shorted metal-ferroelectric-metal structure of Pca2_1 Hf0.5Zr0.5O2(001) with Ti-terminated TiN(111) as top and bottom electrodes, 8 cation planes thick, ordered alloy, rock-salt TiN strained to fit the film, abrupt single-domain model, polarization counted from cubic fluorite, with 1/2 F added for each outermost cation at its top interface, polarized away from the top interface, at the interface that the polarization points toward by r2SCAN+rVV10 (remark: not checked against measurements; the film reconstructed here) → 2D density of O(film)···Ti(electrode) close contacts 22.7 per nm², length of the shortest contact between oxygen in the film and titanium in the electrode 2.09 angstrom, average O–Ti contact length (O in the film, Ti in the electrode) 2.19 angstrom, 2D density of Hf(film)···Ti(electrode) close contacts 12.6 per nm², length of the shortest contact between hafnium in the film and titanium in the electrode 2.86 angstrom, average Hf–Ti contact length (Hf in the film, Ti in the electrode) 3.26 angstrom